Computed values

r2SCAN+rVV10 gives a short-circuited metal-insulator-metal stack (metal: Pt(111), insulator: wurtzite Al$_{0.67}$Sc$_{0.33}$N(0001)) (8 cation planes thick, ordered alloy with zigzag chains of the rarer cation, fcc Pt strained to fit the film, abrupt single-domain model, polarized from bottom to top, with one added N atom in the layer of cation plane 7 from the bottom, one per 55 Å², neutral cell) (remark: not checked against measurements) a closest N–Sc separation for the added N after ionic relaxation of 2.09 Å, a distance from the added N to the nearest N (after relaxation) of 1.40 Å and a closest N–Al separation for the added N after ionic relaxation of 1.83 Å.